Calculated properties

| compound | case | theory | remark | result |
|---|---|---|---|---|
| bare Si0.5Ge0.5(100), with buckled dimers (p(2×2)) | S atom (bonded to H and C, and to Si of the surface) of intact adsorbed EtSH, coverage 0.82 per nm² | PBEsol ΔSCF on r²SCAN+rVV10 geometries | not checked against measurements; one random arrangement of the alloy | S 2p3/2 core-electron binding energy shift (ΔCEBE) relative to S bonded to H and C in the free ethanethiol molecule -0.26 eV |
| fluorinated m-HfO$_2$($\bar{1}$11) at a coverage of 18.3 F atoms nm⁻² | S atom (bonded to H and C, and to Hf of the surface) of intact adsorbed BuSH, θ = 0.76 nm⁻² | HSE06 ΔSCF on r²SCAN+rVV10 geometries | not checked against measurements; the surface is metastable, as it has a lower form; a bond of the surface opens | core-level S 2p3/2 binding-energy shift (relative to S bonded to H and C in gaseous BuSH) 0.73 eV |
| Rh(111) (clean surface) | S atom (in CH3S; bonded to C, and to 3 Rh of the surface) of reacted MeSH (split into CH3S (on Rh) and H (on Rh)), θ = 1.01 nm⁻² | RPBE ΔSCF on r²SCAN+rVV10 geometries | not checked against measurements; other products may be lower | core-level S 2p3/2 binding-energy shift (relative to S bonded to H and C in gaseous MeSH, after adding the adsorbate-free surface's work function) -1.49 eV |
| bare (100) face of TiN | S atom (in FS; bonded to F, and to 2 Ti of the surface) of reacted SF4 (split into FS (on Ti) and 3 × F (on Ti)), θ = 0.86 nm⁻² | RPBE ΔSCF on r²SCAN+rVV10 geometries | not checked against measurements; other products may be lower | work-function-corrected S 2p3/2 binding energy shift vs. S with 4 bonded F neighbours in SF$_4$ vapour (Φ of the adsorbate-free surface added) -11.70 eV |